Simulation summary

α-cristobalite SiO2(101) with 4.9 single silanols per nm², surface O atom (bonded to Si, and to In of the adsorbate; 0.3 Å below the adsorbate-free surface's top heavy atom) beside reacted InMe2(OiPr) (turned into C5H14InO (with H from the slab, on O)), coverage 0.61 per nm² by r²SCAN+rVV10 (remark: other products may be lower) → r(O-Si) 1.57 Å, distance from surface O to the bonded In atom of the adsorbate 2.06 Å